We ran hybrid DFT (HSE06) on NbWMoTe6 (Cm) and found that its electronic DOS in a window of about ±0.2 eV centered on the Fermi energy is 0.372 states/eV per atom.

We ran MACE-MPA-0 (machine-learned potential) on AlAgTe₂ (Amm2) (remark: without LO-TO splitting) and found that its ω_max(Γ) is 304 cm⁻¹.

When Ag₄Pd₃Sr₂ (Fmmm) is calculated with DFT (r2SCAN), the calculated band-gap energy is 0.00 eV.

We ran DFT (r2SCAN) on HfNbLiCuSn4 (Pmm2) and found that its volume is 19.4 Å³ per atom.

When scheelite-type VLuO₄ (I4₁/a) (+1% [110] uniaxial strain) is calculated with DFT (r2SCAN), the unit cell dimension c is 10.98 Å, the ρ_calc is 7.026 g/cc, the mean nearest-neighbour distance is 1.825 Å, the minimum first-shell coordination distance d_min of Lu is 2.306 Å, the longest Lu bond length in the first coordination shell is 2.344 Å and the average transverse strain is -0.346 %. Measurements on VLuO4 (zircon-type, I41/amd) find a density of 6.266 g/cm³ (single crystal, 296 K, X-ray density, single-crystal X-ray diffraction).

We ran PET-OMat-S (machine-learned potential) on Ga₄N₂PAs (Cm) (+1.12% shear, axes [010] and [100]) and found that its ΔE vs. the undeformed cell is 0.348 meV/atom and its τ_shear is 0.551 GPa.

When C₂H₈CoN₂O₄Te₂ (P2₁/c) (under 8 GPa pressure) is calculated with DFT (r2SCAN), the highest spin moment of any atom is 2.541 μ_B.

We ran BLYP on TiNbSi4 (C2/m) and found that its electronic DOS in a window of about ±0.4 eV centered on the Fermi energy is 0.415 states/eV per atom.

When ScVCu4Ga2 (P4/mmm) is calculated with DFT (PBEsol) (remark: not the ground state), the magnetization M is 0.28 μB/atom.

We ran MACE-MPA-0 (machine-learned potential) on In₂RhV₅ (P4̄m2) and found that its elastic modulus C44 is 26.05 GPa, its Poisson's ratio (Hill) is 0.360, its longitudinal sound velocity vl (polycrystalline) is 4.778 km/s, its aggregate shear-wave velocity VS is 2.237 km/s and its Debye temperature ΘD from the average sound velocity is 302.1 K.

We ran DFT (PBEsol) on Mn₄Ca₄P₄CN₃ (I4mm) and found that its formation enthalpy is -0.84 eV per atom.

We ran DFT (PBEsol) on NiSeO (P2₁3) and found that its R at 589 nm is 44.62 %, its index of refraction at 589 nm is 3.041, its optical constant k at λ = 589 nm is 2.374, its index of refraction at 193 nm is 1.747 and its optical constant k at λ = 193 nm is 0.992.